DFT-HSE06 predicts that RbHS (P21/m) has a calculated E$_{g}$ of 4.32 eV.